Q: What does DFT-HSE06 give for BaIrNiCu(112̄0) (R3m, rhombohedral) (8.4 Å film) (remark: doubtful: it includes the strain energy of another functional's geometry)?
A: The surface formation energy is 1.28 J/m2.

Q: What does HSEsol give for substitutional Ag on the Mg site (8-fold site) in Mg₄Sc₅Au (P4/mmm, tetragonal) (1 in 16)?
A: The N(E) within ~0.4 eV of E_F is 0.655 states/eV per atom.

Task: estimate the MVS result for a neutral vacant Rh site in La₄Rh (I4₁/amd, tetragonal) (30-atom cell).
Answer: N(E) within ~0.4 eV of E_F 1.244 states/eV per atom

Task: estimate the DFT-r2SCAN result for LaMo₂Si₂C (P4/mmm, tetragonal).
Answer: N(E) within ~0.4 eV of E_F 0.469 states/eV per atom

Q: What does DFT-r2SCAN give for Ni₂AuAg₃Pd₆In₃ (Cm, monoclinic)?
A: The net magnetic moment μ is 0.19 μ_B/atom.

Task: estimate the PET-OMat-S (machine-learned potential) result for Mg2Hf2SbAs (Cmcm).
Answer: modulus of rigidity (Hill average) 31.73 GPa, VRH-averaged elastic modulus E 82.38 GPa, maximum zone-centre vibrational frequency of the computational cell 276.2 1/cm, energy relative to the composition-weighted average of MgHfSb and MgHfAs in their I4/mmm forms 21.46 meV atom⁻¹, Poisson's ratio (Voigt–Reuss–Hill average) 0.298 and longitudinal sound velocity v_l (polycrystalline) 3.806 km s⁻¹

Task: estimate the DFT (LDA) result for the (110) surface of Y4AgZn (P4/mmm) (7.5 Å film) (remark: doubtful: it includes the strain energy of another functional's geometry).
Answer: surface formation energy 1.08 J/m2

Task: estimate the r2SCAN+D3(BJ)-ATM result for TiV₅ (C2/m, monoclinic).
Answer: N(E) within ~0.4 eV of E_F 1.570 states/eV per atom

Task: estimate the PET-OMAD-S (machine-learned potential) result for Zn₂CdHgAs₈ (C222, orthorhombic).
Answer: maximum zone-centre vibrational frequency of the computational cell 251.0 1/cm and energy relative to the composition-weighted average of ZnCdAs₄ and ZnHgAs₄ in their F222 forms 0.313 meV atom⁻¹

Q: What does HLE17 give for Ir substituting for Si in epsilon-FeSi (P213) (25% Ir) (remark: doubtful: the moment doesn't fit the electron count, so bands are partly filled on this k-mesh)?
A: The net spin magnetisation per cell is 9.344 μ_B and the max. atomic spin moment m_s is 2.425 μ_B.

Task: estimate the DFT-r2SCAN result for substitutional Rh on the Ir site (site 1 of 2) in NbWIr₃Co₃ (Amm2, orthorhombic) (1 in 12).
Answer: N(E) within ~0.4 eV of E_F 0.542 states/eV per atom, spin polarization P close to the Fermi level -22.52 %, net spin magnetisation per cell 11.4 μ_B and max. atomic spin moment m_s 1.371 μ_B

Task: estimate the DFT-r2SCAN result for the (001) surface of rutile VO2 (P42/mnm) (4.2 Å film).
Answer: IP 5.34 eV

Q: What does r2SCAN+SOC give for InGa₃N₂Sb₂(010) (Cm, monoclinic) (3.8 Å film)?
A: The IP is 5.29 eV.

Task: estimate the DFT-r2SCAN result for Li₆CoO₄ (P4₂/nmc, tetragonal).
Answer: max. atomic spin moment m_s 2.471 μ_B

Task: estimate the DFT-r2SCAN result for BiPO₄(100) (Cmcm, orthorhombic) (10.5 Å film).
Answer: IP 7.61 eV

Q: What does N12-SX give for KN₃(112̄0) (R3̄m, rhombohedral) (10.3 Å film)?
A: The calculated band gap is 4.48 eV.